Relaxed structures from a DFT study of these cases:
- C on O's site with added H near the interface of amorphous Al2O3 on bixbyite In2O3(001)
- C on O's site near the interface of amorphous Al2O3 on bixbyite In2O3(001)

They can include metastable forms and reference structures, such as a clean host or a free molecule. Learned potentials proposed many of the starting structures, and made any amorphous part.

A periodic cell (Al44CHIn48O137, charge +3), relaxed in r2SCAN:
231
Lattice="10.1571 0 0 0 10.1571 0 0 0 26.5713" pbc="T T T"
O 6.584 4.003 0.125
O 2.001 4.54 0.231
O 3.893 9.418 0.327
In 0.095 4.99 0.902
In 2.684 7.71 0.854
In 0.227 9.765 1.008
In 7.913 2.666 1.085
In 5.291 5.368 1.129
In 7.585 7.713 1.07
In 5.303 0.54 1.21
In 2.746 2.785 1.166
O 9.334 1.188 2.044
O 1.18 6.377 2.115
O 6.323 9.073 2.093
O 4.232 4.011 2.289
O 3.995 6.758 2.275
O 8.833 4.119 2.429
O 9.07 8.603 2.432
O 1.729 9.095 2.378
O 3.707 1.297 2.549
O 6.77 6.289 2.454
O 6.541 1.707 2.617
O 1.503 3.534 2.72
In 7.847 0.076 3.249
In 2.662 5.223 3.226
In 10.011 2.628 3.546
In 0.486 7.72 3.58
In 5.52 7.736 3.551
In 4.965 2.622 3.736
In 2.683 0.07 3.903
In 7.858 5.228 3.929
O 4.035 8.672 4.736
O 8.786 1.226 4.797
O 1.322 1.591 4.751
O 6.507 3.701 4.752
O 9.136 6.777 4.784
O 6.809 9.184 4.816
O 1.774 6.275 4.858
O 3.722 4.08 5.037
O 9.307 3.996 5.213
O 6.349 6.489 5.155
O 1.268 9.043 5.184
O 4.095 1.313 5.311
In 2.556 2.649 6.021
In 0.139 0.43 6.144
In 7.868 2.67 6.069
In 5.317 4.985 6.084
In 2.698 7.701 6.131
In 7.776 7.779 6.138
In 5.253 9.922 6.145
In 0.177 5.563 6.174
O 6.485 1.317 7.053
O 9.183 9.102 7.163
O 1.441 4.054 7.253
O 4.074 6.209 7.295
O 6.821 4.21 7.434
O 8.727 6.343 7.531
O 3.617 9.08 7.517
O 1.758 1.293 7.555
O 9.146 1.726 7.605
O 1.276 6.879 7.599
O 6.394 8.722 7.592
In 7.775 0.111 8.373
In 6.046 2.705 8.625
H 2.993 3.088 8.628
In 2.472 5.47 8.583
In 0.465 2.702 8.771
In 4.869 7.792 8.758
In 9.863 7.77 8.763
C 3.936 2.624 8.941
In 2.457 10.1 8.997
In 7.759 5.308 9.101
O 6.749 1.23 9.933
O 9.078 3.664 9.858
O 6.378 6.84 9.869
O 1.253 8.661 9.924
O 8.688 9.206 9.945
O 3.841 1.953 9.99
O 1.649 4.149 10.044
O 3.599 6.496 10.01
O 1.24 1.32 10.323
O 6.396 4.083 10.279
O 9.152 6.443 10.345
O 4.008 9.337 10.272
In 7.784 2.729 11.33
In 5.225 5.596 11.325
In 7.696 7.789 11.345
In 5.194 0.512 11.415
In 0.062 4.925 11.379
In 2.677 7.894 11.396
In 0.064 9.989 11.35
In 2.442 2.658 11.579
O 4.041 4.03 12.135
O 6.257 9.12 12.264
O 9.153 1.389 12.386
O 1.209 6.474 12.354
O 6.377 1.836 12.611
O 6.77 6.349 12.633
O 8.696 4.136 12.681
O 4.023 6.897 12.7
O 9.069 8.766 12.674
O 1.655 9.253 12.673
O 3.593 1.315 12.814
O 1.241 3.726 12.861
In 2.695 5.328 13.429
In 7.651 0.139 13.481
In 4.903 2.781 13.879
In 0.389 7.746 13.874
In 9.902 2.749 14.032
In 5.479 7.739 14.012
In 7.84 5.333 14.225
In 2.511 0.098 14.349
O 3.792 4.276 14.812
O 8.896 7.003 14.911
O 6.957 8.963 14.902
O 4.131 9.081 15.002
O 5.786 1.254 15.147
O 1.035 1.471 15.119
O 6.687 3.586 15.089
O 8.648 1.158 15.202
O 2.108 6.351 15.246
O 6.055 6.134 15.29
O 9.314 4.21 15.41
O 1.069 8.979 15.437
Al 7.213 2.019 15.809
Al 7.995 8.109 15.98
Al 4.755 0.19 16.08
Al 10.126 0.209 16.143
O 3.318 1.213 16.265
Al 6.022 4.731 16.314
Al 3.082 4.951 16.319
O 1.605 3.929 16.452
Al 1.724 7.314 16.728
Al 1.896 2.147 16.795
Al 0.05 4.798 16.808
O 9.114 9.096 16.945
O 4.612 4.075 17.147
O 0.162 6.531 17.258
O 7.478 4.873 17.401
O 7.039 7.614 17.354
O 5.636 9.972 17.518
O 0.602 1.124 17.57
O 7.296 2.103 17.553
O 3.016 6.223 17.607
O 1.441 8.575 17.991
O 9.785 3.973 18.411
Al 7.48 6.31 18.414
Al 9.842 8.142 18.368
O 2.413 2.829 18.528
Al 8.019 3.473 18.466
Al 5.867 8.411 18.494
Al 4.142 3.226 18.622
Al 6.509 0.862 18.716
O 4.175 8.204 18.935
O 5.959 6.511 19.248
Al 0.726 0.724 19.315
Al 3.774 6.41 19.322
Al 2.579 8.768 19.31
O 4.985 1.813 19.373
O 8.787 6.971 19.439
Al 1.097 3.596 19.511
O 6.823 9.427 19.571
O 9.734 9.524 19.637
O 6.889 3.934 19.712
O 4.202 4.589 19.716
O 2.425 0.291 19.784
O 7.699 1.474 20.002
O 2.178 7.257 20.112
O 0.278 2.187 20.24
Al 5.901 5.293 20.613
O 1.828 4.725 20.663
Al 8.214 9.878 20.661
Al 3.938 1.013 20.779
Al 6.51 2.575 20.923
O 4.373 6.347 21.202
Al 8.506 6.83 21.25
O 3.103 2.436 21.541
Al 3.635 4.23 21.519
Al 1.548 6.323 21.452
O 5.565 1.212 21.726
Al 9.343 2.297 21.685
O 7.257 5.726 21.7
O 5.449 3.932 21.79
O 7.858 8.414 21.79
O 3.739 9.483 21.766
O 9.148 0.555 22.041
O 10.001 6.17 21.965
O 7.807 2.999 22.078
Al 4.005 7.727 22.216
O 0.248 3.392 22.628
O 2.364 7.295 22.75
O 1.483 0.936 22.958
Al 1.935 2.802 22.952
Al 6.917 4.234 23.067
O 2.848 4.461 23.119
Al 2.932 10.137 23.188
Al 6.927 8.31 23.337
Al 0.002 0.04 23.39
Al 9.954 4.981 23.378
Al 5.72 1.176 23.472
O 5.21 7.755 23.525
O 0.122 8.528 23.915
O 6.888 10.019 23.986
O 4.098 0.905 24.121
O 8.42 4.686 24.124
O 6.177 2.717 24.153
O 6.092 5.373 24.155
O 7.944 7.369 24.401
O 0.884 5.83 24.524
Al 1.753 7.629 24.463
O 2.519 9.276 24.619
O 1.756 2.991 24.733
O 9.503 0.999 24.793
Al 4.866 6.398 24.885
Al 2.452 4.774 25.039
Al 7.488 5.785 25.219
O 3.154 6.77 25.349
Al 9.45 7.752 25.347
Al 7.925 0.327 25.364
Al 0.49 2.158 25.597
Al 5.355 3.228 25.611
O 4.24 4.61 25.627
Al 3.233 0.41 25.729
O 6.064 6.755 26.269
O 0.88 8.019 26.296
O 8.615 9.114 26.287
O 4.261 1.962 26.439
O 6.955 1.157 26.511
O 9.628 3.18 26.543
O 8.806 6.316 26.486
O 1.609 1.073 26.567

A periodic cell (Al44CHIn48O137, charge +3), relaxed in r2SCAN:
231
Lattice="10.1571 0 0 0 10.1571 0 0 0 26.5713" pbc="T T T"
O 6.583 4.008 0.12
O 2.002 4.549 0.221
O 3.892 9.424 0.321
In 2.683 7.716 0.85
In 0.097 4.993 0.902
In 0.228 9.772 1.001
In 7.914 2.672 1.082
In 5.29 5.373 1.124
In 7.586 7.719 1.063
In 5.302 0.546 1.206
In 2.748 2.794 1.157
O 9.337 1.195 2.039
O 1.182 6.385 2.109
O 6.324 9.078 2.086
O 4.232 4.017 2.287
O 3.995 6.762 2.268
O 8.834 4.122 2.425
O 6.771 6.294 2.445
O 9.07 8.609 2.425
O 1.729 9.105 2.373
O 3.706 1.305 2.543
O 6.54 1.711 2.614
O 1.499 3.547 2.7
In 7.849 0.081 3.242
In 2.662 5.227 3.225
In 10.025 2.631 3.542
In 5.519 7.74 3.542
In 0.488 7.729 3.573
In 4.962 2.626 3.734
In 2.677 0.086 3.9
In 7.857 5.234 3.92
O 6.508 3.706 4.743
O 4.03 8.675 4.724
O 8.797 1.228 4.789
O 1.336 1.615 4.763
O 9.136 6.782 4.774
O 6.811 9.185 4.806
O 1.775 6.284 4.852
O 3.722 4.078 5.039
O 6.348 6.493 5.147
O 9.316 4.004 5.201
O 1.266 9.055 5.177
O 4.1 1.313 5.31
In 7.881 2.678 6.047
In 0.146 0.443 6.149
In 2.583 2.644 6.065
In 5.312 4.993 6.079
In 2.694 7.716 6.127
In 7.778 7.781 6.13
In 5.247 9.908 6.13
In 0.176 5.57 6.163
O 6.483 1.307 7.017
O 9.18 9.11 7.155
O 1.446 4.058 7.255
O 4.066 6.225 7.284
O 6.837 4.215 7.411
O 8.726 6.351 7.527
O 3.618 9.099 7.514
O 1.727 1.298 7.555
O 9.126 1.74 7.61
O 1.266 6.891 7.581
O 6.392 8.719 7.585
In 7.771 0.105 8.362
In 6.057 2.675 8.548
In 2.447 5.474 8.563
In 4.857 7.793 8.747
In 0.466 2.716 8.771
In 9.867 7.784 8.757
In 2.495 0.009 9.002
In 7.744 5.31 9.088
C 4.105 3.047 9.257
H 3.797 4.009 9.695
O 9.039 3.664 9.846
O 6.697 1.217 9.911
O 3.675 2.052 9.879
O 6.365 6.84 9.866
O 1.261 8.698 9.899
O 8.679 9.211 9.941
O 1.591 4.174 10.043
O 3.58 6.502 9.998
O 1.216 1.333 10.335
O 6.351 4.075 10.263
O 9.137 6.452 10.334
O 4.009 9.345 10.275
In 7.758 2.73 11.312
In 5.219 5.618 11.334
In 7.691 7.794 11.336
In 0.056 9.993 11.34
In 5.178 0.501 11.421
In 0.036 4.933 11.375
In 2.657 7.9 11.378
In 2.411 2.657 11.593
O 4.019 4.048 12.127
O 1.194 6.482 12.346
O 6.253 9.121 12.265
O 9.129 1.393 12.376
O 6.353 1.841 12.594
O 6.765 6.359 12.632
O 8.671 4.136 12.672
O 4.01 6.913 12.693
O 9.063 8.771 12.667
O 1.647 9.259 12.667
O 3.586 1.317 12.805
O 1.221 3.739 12.868
In 2.681 5.34 13.421
In 7.645 0.141 13.476
In 4.891 2.79 13.873
In 0.38 7.753 13.867
In 9.883 2.752 14.025
In 5.47 7.746 14.011
In 7.832 5.339 14.222
In 2.5 0.099 14.346
O 3.78 4.284 14.802
O 8.887 7.01 14.906
O 6.949 8.969 14.9
O 4.123 9.087 14.999
O 5.777 1.26 15.136
O 1.024 1.475 15.11
O 6.676 3.591 15.083
O 8.638 1.165 15.197
O 2.1 6.358 15.241
O 6.045 6.138 15.285
O 9.304 4.216 15.404
O 1.061 8.984 15.433
Al 7.202 2.025 15.802
Al 7.988 8.115 15.976
Al 4.747 0.196 16.075
Al 10.119 0.215 16.138
O 3.31 1.22 16.255
Al 6.015 4.737 16.31
Al 3.073 4.957 16.312
O 1.597 3.935 16.445
Al 1.716 7.32 16.723
Al 1.889 2.155 16.788
Al 0.041 4.803 16.802
O 9.107 9.103 16.941
O 4.604 4.08 17.138
O 0.154 6.537 17.251
O 7.033 7.618 17.348
O 7.471 4.879 17.395
O 7.286 2.109 17.546
O 5.629 9.978 17.511
O 0.596 1.131 17.564
O 3.008 6.228 17.601
O 1.435 8.58 17.986
O 9.778 3.978 18.404
Al 7.475 6.315 18.409
Al 9.836 8.149 18.363
O 2.406 2.836 18.52
Al 8.012 3.477 18.461
Al 5.862 8.416 18.489
Al 4.135 3.232 18.616
Al 6.502 0.868 18.71
O 4.169 8.209 18.927
O 5.955 6.518 19.244
Al 0.721 0.731 19.31
Al 3.765 6.416 19.317
Al 2.573 8.774 19.304
O 4.978 1.819 19.366
O 8.782 6.978 19.433
Al 1.091 3.603 19.505
O 6.817 9.434 19.566
O 9.729 9.532 19.631
O 6.884 3.941 19.705
O 4.197 4.595 19.709
O 2.42 0.297 19.778
O 7.693 1.481 19.993
O 2.172 7.263 20.106
O 0.273 2.195 20.233
Al 5.896 5.301 20.608
O 1.823 4.732 20.655
Al 8.208 9.885 20.656
Al 3.935 1.019 20.773
Al 6.506 2.583 20.917
O 4.368 6.354 21.195
Al 8.503 6.837 21.245
Al 1.544 6.33 21.448
O 3.099 2.443 21.534
Al 3.632 4.236 21.512
O 5.562 1.219 21.719
Al 9.341 2.304 21.68
O 7.253 5.733 21.694
O 5.445 3.939 21.784
O 7.854 8.421 21.784
O 3.736 9.49 21.759
O 9.143 0.562 22.035
O 9.998 6.176 21.959
O 7.804 3.006 22.07
Al 4.003 7.734 22.211
O 0.246 3.399 22.622
O 2.362 7.303 22.744
Al 1.933 2.808 22.946
O 1.48 0.942 22.95
Al 6.915 4.241 23.061
O 2.844 4.468 23.11
Al 2.929 10.143 23.182
Al 6.925 8.316 23.332
Al 10.156 0.047 23.384
Al 9.953 4.988 23.373
Al 5.718 1.183 23.465
O 5.209 7.762 23.519
O 0.12 8.535 23.909
O 6.886 10.026 23.981
O 4.096 0.913 24.114
O 6.176 2.724 24.146
O 8.418 4.692 24.118
O 6.091 5.38 24.149
O 7.944 7.375 24.395
O 0.883 5.838 24.516
Al 1.752 7.636 24.458
O 2.518 9.283 24.613
O 1.754 2.998 24.726
O 9.502 1.006 24.786
Al 4.865 6.404 24.88
Al 2.45 4.782 25.031
Al 7.487 5.791 25.214
O 3.153 6.776 25.342
Al 9.45 7.758 25.341
Al 7.924 0.334 25.359
Al 0.489 2.165 25.591
Al 5.355 3.234 25.606
O 4.24 4.615 25.619
Al 3.233 0.416 25.723
O 6.064 6.76 26.263
O 0.88 8.025 26.289
O 8.615 9.121 26.28
O 4.262 1.967 26.433
O 6.954 1.164 26.507
O 9.627 3.187 26.537
O 8.806 6.322 26.48
O 1.609 1.08 26.559

A periodic cell (Al44CHIn48O137, charge +3), relaxed in r2SCAN:
231
Lattice="10.1571 0 0 0 10.1571 0 0 0 26.5713" pbc="T T T"
O 6.499 4.02 0.132
O 1.987 4.552 0.267
O 3.884 9.48 0.339
In 2.688 7.77 0.888
In 0.082 5 0.977
In 0.215 9.825 1.004
In 7.892 2.699 1.073
In 7.578 7.758 1.073
In 5.298 0.591 1.206
In 2.713 2.796 1.191
In 5.311 5.418 1.194
O 9.322 1.232 2.07
O 1.178 6.42 2.129
O 6.306 9.109 2.097
O 4.202 4.046 2.274
O 3.986 6.791 2.304
O 8.78 4.135 2.449
O 9.051 8.65 2.438
O 1.708 9.154 2.381
O 3.669 1.336 2.534
O 6.772 6.339 2.48
O 6.514 1.748 2.62
O 1.428 3.595 2.698
In 7.822 0.114 3.251
In 2.639 5.242 3.257
In 9.986 2.663 3.597
In 0.46 7.759 3.58
In 5.499 7.781 3.567
In 4.916 2.651 3.734
In 2.647 0.132 3.92
In 7.815 5.242 3.959
O 3.996 8.694 4.734
O 8.731 1.26 4.829
O 1.317 1.671 4.809
O 6.447 3.717 4.786
O 9.101 6.802 4.782
O 6.782 9.216 4.828
O 1.724 6.305 4.869
O 3.659 4.106 5
O 9.216 4.018 5.244
O 6.309 6.502 5.172
O 1.226 9.083 5.171
O 4.079 1.304 5.266
In 0.087 0.456 6.143
In 7.774 2.682 6.108
In 5.23 5.007 6.077
In 2.654 7.742 6.124
In 7.744 7.791 6.138
In 5.21 9.935 6.146
In 2.609 2.645 6.161
In 0.13 5.581 6.171
O 6.346 1.351 7.151
O 9.135 9.118 7.162
O 1.31 4.095 7.279
O 4.011 6.265 7.273
O 6.652 4.204 7.514
O 8.684 6.351 7.536
O 3.604 9.113 7.511
O 1.538 1.213 7.559
O 1.233 6.931 7.59
O 6.369 8.73 7.595
O 8.991 1.77 7.669
C 3.678 2.967 8.209
In 7.733 0.093 8.385
H 4.036 3.982 8.597
In 2.406 5.509 8.567
In 4.845 7.798 8.742
In 0.43 2.7 8.759
In 6.097 2.662 8.782
In 9.854 7.808 8.762
In 2.5 0.02 8.976
O 3.807 2.107 9.124
In 7.744 5.312 9.104
O 9.06 3.658 9.882
O 6.369 6.842 9.867
O 1.265 8.718 9.917
O 6.71 1.161 10.03
O 1.663 4.151 10.021
O 3.578 6.522 9.994
O 8.691 9.225 9.958
O 1.362 1.366 10.341
O 6.391 4.06 10.326
O 9.162 6.442 10.333
O 4.026 9.378 10.278
In 5.223 5.63 11.318
In 7.725 7.78 11.348
In 0.117 10.01 11.345
In 7.807 2.725 11.396
In 0.084 4.918 11.368
In 2.679 7.911 11.38
In 5.206 0.458 11.499
In 2.556 2.717 11.481
O 4.091 4.032 12.103
O 1.218 6.476 12.344
O 6.29 9.082 12.305
O 9.196 1.383 12.387
O 6.789 6.333 12.622
O 6.417 1.808 12.669
O 8.734 4.137 12.687
O 4.03 6.901 12.691
O 9.104 8.772 12.662
O 1.679 9.251 12.683
O 3.629 1.325 12.762
O 1.292 3.705 12.81
In 2.704 5.325 13.411
In 7.7 0.108 13.511
In 4.924 2.751 13.919
In 0.398 7.739 13.87
In 9.969 2.745 14.018
In 5.508 7.721 14.017
In 7.848 5.318 14.22
In 2.54 0.073 14.354
O 3.761 4.228 14.78
O 8.893 7.001 14.885
O 6.975 8.95 14.936
O 4.16 9.06 14.983
O 1.055 1.43 15.098
O 6.697 3.57 15.105
O 8.677 1.144 15.21
O 5.807 1.224 15.188
O 2.144 6.327 15.247
O 6.061 6.11 15.279
O 9.312 4.186 15.38
O 1.093 8.941 15.451
Al 7.239 2.003 15.816
Al 8.014 8.083 16.009
Al 4.786 0.132 16.107
Al 10.143 0.18 16.143
O 3.344 1.177 16.224
Al 6.052 4.732 16.332
Al 3.06 4.91 16.3
O 1.586 3.877 16.404
Al 1.694 7.274 16.729
Al 1.924 2.109 16.765
Al 0.042 4.769 16.777
O 9.142 9.075 16.961
O 4.617 4.067 17.103
O 0.117 6.505 17.207
O 7.492 4.857 17.423
O 7.066 7.573 17.378
O 0.643 1.088 17.556
O 7.292 2.062 17.562
O 2.866 6.105 17.646
O 5.586 9.886 17.585
O 1.475 8.507 18.03
O 9.781 3.927 18.358
Al 7.604 6.303 18.442
Al 9.879 8.139 18.405
O 2.458 2.795 18.469
Al 8.019 3.434 18.471
Al 4.182 3.206 18.583
Al 5.867 8.286 18.601
Al 6.51 0.809 18.731
O 4.148 7.997 18.977
Al 0.767 0.708 19.305
O 5.01 1.807 19.371
Al 1.114 3.585 19.405
Al 3.409 6.24 19.41
O 6.21 6.593 19.418
Al 2.608 8.72 19.372
O 8.918 6.948 19.469
O 6.827 9.408 19.609
O 9.756 9.537 19.631
O 6.929 3.921 19.735
O 4.301 4.577 19.659
O 2.47 0.275 19.766
O 7.728 1.466 20.013
O 0.319 2.19 20.202
O 1.911 4.844 20.334
O 2.109 7.306 20.285
Al 5.951 5.317 20.62
Al 8.243 9.842 20.67
Al 3.948 1.019 20.777
Al 6.508 2.572 20.926
O 4.3 6.271 21.221
Al 8.581 6.787 21.276
Al 3.692 4.252 21.439
O 3.116 2.482 21.519
Al 9.299 2.278 21.604
Al 1.67 6.175 21.647
O 5.558 1.222 21.726
O 5.457 3.945 21.799
O 7.318 5.684 21.754
O 7.911 8.377 21.8
O 3.753 9.497 21.767
O 9.172 0.545 22.025
O 10.066 6.116 22.015
O 7.783 2.957 22.105
Al 4.006 7.728 22.198
O 0.184 3.392 22.545
Al 1.866 2.855 22.843
O 2.549 4.677 22.776
O 1.503 0.974 22.944
O 2.41 7.36 22.853
Al 6.948 4.237 23.081
Al 2.943 10.152 23.195
Al 6.953 8.298 23.333
Al 0.02 0.071 23.391
Al 9.962 4.959 23.411
Al 5.741 1.185 23.47
O 5.231 7.742 23.496
O 0.123 8.565 23.939
O 6.908 10.021 23.975
O 4.119 0.922 24.119
O 6.184 2.724 24.163
O 8.439 4.664 24.176
O 6.12 5.379 24.174
O 7.955 7.371 24.425
Al 1.763 7.709 24.518
O 1.714 3.13 24.631
O 0.855 5.877 24.58
O 2.498 9.356 24.654
O 9.512 1.046 24.782
Al 4.849 6.388 24.873
Al 2.36 4.869 25.12
Al 7.498 5.794 25.239
Al 7.938 0.352 25.353
O 4.144 4.614 25.392
O 3.148 6.827 25.428
Al 9.461 7.763 25.363
Al 0.491 2.239 25.556
Al 5.296 3.28 25.563
Al 3.24 0.474 25.732
O 6.035 6.755 26.282
O 0.879 8.07 26.321
O 8.621 9.142 26.286
O 4.242 2.017 26.429
O 1.608 1.166 26.534
O 6.971 1.164 26.519
O 9.622 3.221 26.547
O 8.796 6.337 26.526

A periodic cell (Al44CHIn48O137, charge +4, net moment 1 μB), relaxed in r2SCAN:
231
Lattice="10.1571 0 0 0 10.1571 0 0 0 26.5713" pbc="T T T"
O 6.698 4.102 0.055
O 2.154 4.541 0.18
O 3.925 9.36 0.313
In 0.192 4.987 0.888
In 2.674 7.696 0.887
In 0.239 9.761 1.004
In 7.978 2.702 1.1
In 5.309 5.378 1.141
In 7.626 7.712 1.112
In 5.308 0.509 1.238
In 2.773 2.75 1.167
O 9.348 1.2 2.02
O 1.229 6.377 2.094
O 6.354 9.077 2.1
O 4.275 3.984 2.257
O 4.017 6.746 2.287
O 8.872 4.14 2.424
O 9.103 8.614 2.438
O 1.746 9.096 2.374
O 6.785 6.284 2.455
O 3.724 1.282 2.557
O 6.568 1.716 2.581
O 1.497 3.567 2.644
In 2.705 5.207 3.246
In 7.873 0.087 3.264
In 10.04 2.643 3.553
In 0.514 7.715 3.59
In 5.542 7.738 3.572
In 4.996 2.613 3.741
In 2.698 0.067 3.922
In 7.882 5.229 3.939
O 1.349 1.612 4.737
O 6.527 3.699 4.744
O 4.051 8.674 4.736
O 8.814 1.242 4.787
O 1.787 6.281 4.842
O 9.155 6.782 4.777
O 6.825 9.188 4.812
O 3.738 4.08 5.005
O 9.327 4.002 5.206
O 6.374 6.485 5.153
O 1.287 9.052 5.182
O 4.117 1.319 5.31
In 2.581 2.652 6.034
In 7.888 2.677 6.08
In 5.332 4.986 6.086
In 2.716 7.699 6.141
In 7.795 7.783 6.147
In 0.161 0.44 6.151
In 0.192 5.567 6.183
In 5.268 9.925 6.16
O 6.504 1.32 7.049
O 1.461 4.058 7.243
O 9.2 9.108 7.158
O 4.081 6.208 7.281
O 6.832 4.208 7.427
O 1.774 1.292 7.547
O 8.74 6.342 7.526
O 3.632 9.086 7.515
O 9.167 1.731 7.596
O 1.288 6.881 7.593
O 6.409 8.722 7.589
In 7.79 0.115 8.378
In 6.054 2.706 8.628
H 2.999 3.097 8.634
In 2.483 5.473 8.589
In 0.476 2.706 8.777
In 4.881 7.8 8.768
In 9.874 7.772 8.768
C 3.941 2.626 8.94
In 2.466 10.104 9.002
In 7.768 5.31 9.104
O 6.757 1.23 9.93
O 9.081 3.663 9.854
O 6.388 6.84 9.865
O 1.263 8.662 9.922
O 8.699 9.206 9.943
O 3.849 1.957 9.989
O 1.653 4.151 10.039
O 3.61 6.501 10.005
O 1.248 1.32 10.317
O 6.4 4.085 10.274
O 9.159 6.444 10.34
O 4.017 9.339 10.27
In 7.787 2.731 11.333
In 5.231 5.595 11.327
In 7.701 7.789 11.347
In 5.197 0.514 11.419
In 0.065 4.926 11.381
In 2.68 7.895 11.399
In 0.069 9.992 11.354
In 2.447 2.658 11.582
O 4.043 4.031 12.134
O 1.211 6.475 12.349
O 6.26 9.12 12.262
O 9.157 1.391 12.386
O 6.378 1.837 12.612
O 6.772 6.35 12.629
O 8.698 4.138 12.68
O 4.024 6.898 12.697
O 9.071 8.768 12.674
O 1.654 9.252 12.676
O 3.594 1.314 12.814
O 1.242 3.725 12.86
In 2.696 5.331 13.425
In 7.652 0.14 13.482
In 4.899 2.783 13.879
In 0.384 7.742 13.872
In 9.901 2.75 14.033
In 5.476 7.747 14.008
In 7.837 5.336 14.223
In 2.508 0.097 14.351
O 3.792 4.287 14.813
O 8.89 7.006 14.913
O 6.95 8.97 14.905
O 4.125 9.082 15.007
O 1.029 1.463 15.119
O 6.678 3.591 15.084
O 8.643 1.161 15.206
O 5.779 1.26 15.153
O 2.088 6.348 15.245
O 6.056 6.147 15.287
O 9.304 4.208 15.412
O 1.069 8.966 15.45
Al 7.208 2.026 15.807
Al 7.981 8.108 15.98
Al 4.748 0.193 16.082
Al 10.115 0.207 16.144
O 3.312 1.217 16.272
Al 6.003 4.738 16.299
Al 3.064 4.964 16.313
O 1.595 3.93 16.456
Al 1.701 7.336 16.712
Al 1.885 2.147 16.79
Al 0.041 4.804 16.804
O 9.102 9.095 16.949
O 4.597 4.09 17.146
O 0.146 6.537 17.263
O 7.454 4.878 17.396
O 7.024 7.622 17.362
O 5.617 9.976 17.53
O 0.588 1.129 17.57
O 7.282 2.11 17.556
O 2.996 6.236 17.604
O 1.423 8.577 18
O 9.768 3.978 18.409
Al 7.458 6.311 18.41
Al 9.826 8.135 18.367
O 2.399 2.827 18.531
Al 8.001 3.487 18.459
Al 5.852 8.417 18.502
Al 4.125 3.232 18.608
Al 6.503 0.867 18.712
O 4.16 8.205 18.956
Al 0.712 0.725 19.309
Al 3.747 6.411 19.312
O 5.95 6.522 19.266
Al 2.559 8.768 19.312
O 4.983 1.836 19.38
Al 1.075 3.593 19.498
O 8.764 6.955 19.452
O 6.81 9.434 19.581
O 9.723 9.523 19.641
O 6.888 3.96 19.724
O 4.181 4.592 19.711
O 2.413 0.294 19.781
O 7.693 1.483 20.006
O 2.16 7.258 20.13
O 0.265 2.187 20.248
Al 5.871 5.3 20.615
O 1.799 4.716 20.666
Al 8.209 9.879 20.653
Al 3.913 1.016 20.763
Al 6.483 2.578 20.904
O 4.348 6.337 21.21
Al 8.469 6.809 21.252
O 3.079 2.43 21.544
Al 3.602 4.231 21.499
Al 1.506 6.311 21.454
O 5.544 1.204 21.711
Al 9.299 2.3 21.669
O 5.414 3.93 21.791
O 7.184 5.751 21.771
O 7.872 8.411 21.792
O 3.709 9.484 21.762
O 9.957 6.144 21.981
O 9.119 0.56 22.051
O 7.772 3.018 22.069
Al 3.96 7.734 22.178
O 0.2 3.375 22.66
O 2.331 7.286 22.755
Al 1.901 2.79 22.931
O 1.466 0.919 22.976
Al 6.841 4.223 23.063
O 2.819 4.462 23.099
Al 2.918 10.127 23.192
Al 6.962 8.328 23.326
Al 10.131 0.036 23.39
Al 5.711 1.159 23.444
Al 9.884 4.963 23.396
O 5.217 7.821 23.482
O 0.072 8.52 23.93
O 6.896 10.024 23.991
O 4.107 0.867 24.134
O 6.183 2.701 24.122
O 8.317 4.695 24.132
O 5.909 5.335 24.251
O 7.863 7.32 24.442
O 0.854 5.795 24.533
Al 1.718 7.602 24.467
O 2.524 9.233 24.617
O 1.782 2.972 24.717
O 9.503 1.005 24.808
Al 2.477 4.757 24.946
Al 4.906 6.675 24.864
Al 7.43 5.696 25.34
O 3.18 6.694 25.304
Al 7.912 0.371 25.368
Al 9.396 7.743 25.353
Al 0.524 2.141 25.582
O 4.308 4.426 25.607
Al 3.248 0.362 25.728
Al 5.513 3.043 25.691
O 6.031 6.799 26.299
O 0.871 7.99 26.286
O 8.58 9.141 26.297
O 6.902 1.317 26.426
O 4.29 1.899 26.471
O 9.7 3.206 26.532
O 8.803 6.307 26.512
O 1.636 1.051 26.558
